Compound & Symmetry & Method & Lattice constant a [Å] & Lattice constant b [Å] & Lattice constant c [Å] & Β of the conventional cell [°] \\
\hline
AgSeF5 & Cc & PBEsol & 8.284 & 6.608 & 8.604 & 108.8 \\